a-InGaZnO4 (cooling rate 270 K/ps), Ga atom (bonded to 4 O at 1.84 to 1.85 Å) (the lower in coupling of 2 such), defect-free, quenched sample 6 / HSE06 on r2SCAN geometries (remark: such values missed their lab check; a learned potential made the glass) / ⁷¹Ga quadrupole coupling C_Q (eQV_zz/h) 10.9 MHz